DFT results

## tetragonal Cs2LiGaI6 (space group P4/mmm, no. 123)
MACE-MPA-0 (machine-learned potential) results
lowest zone-centre optic mode frequency (negative when imaginary): -95.65 cm⁻¹

## Pb2Cd2SnSe5 (space group R3m)
PET-OMAD-S (machine-learned potential) results
lowest zone-centre optic mode frequency (negative when imaginary): 31.96 cm⁻¹

## hexagonal Ni3Sb (space group P63/mmc, no. 194)
PBEsol results
lowest zone-centre optic mode frequency (negative when imaginary): 104.8 cm⁻¹

## cubic LiPtCdGa (space group F-43m, no. 216)
PBEsol results
lowest zone-centre optic mode frequency (negative when imaginary): 125.5 cm⁻¹